Simulation summary

Crystal; System; Functional; Remark; Result
In-Ga-Zn oxide (amorphous, 1:4:1 metal atomic ratio); "Zn atom (neighbours O at 1.91, 1.97 and 2.01 Å; H at 1.71 Å; nearest metal Zn at 2.71 Å; 1.71 Å from the defect) at an O vacancy holding one H (charge +1; as H on metal; the missing O was bonded to 1 In, 1 Ga and 2 Zn; nearest metals Zn at 1.9 Å, Zn at 1.9 Å, In at 2.2 Å, Ga at 2.5 Å and Ga at 3.6 Å)"; LAK on r2SCAN geometries; "such values missed their lab check; a learned potential made the glass; the sign means little, as η is near 1"; "⁶⁷Zn quadrupole coupling constant (C_Q) -17.4 MHz; electric-field-gradient (EFG) asymmetry η 0.90"
α-cristobalite SiO2(101) with 4.9 single silanols per nm²; "reaction O-Ta(NMe2)4* + H2O + H2O → O-Ta(NMe2)3(OH)* + HNMe2 + H2O (co-reactant's ligand exchange; following O-H* + Ta(NMe2)5 → O-Ta(NMe2)4* + HNMe2; the grafted Ta is bonded to one O of the surface), 1.63 nm² cell"; HSE06-D3(BJ)//r2SCAN+rVV10; "r2SCAN+rVV10 missed its lab check on barriers; a barrierless path may exist"; "E_a (from the adsorbed state) 0.41 eV; E(TS) − E(separated reactants) -0.77 eV; E(TS) − E(adsorbed products) 0.79 eV; overall barrier for reaction and desorption, taken as the largest uphill energy difference from any earlier to any later state 1.18 eV"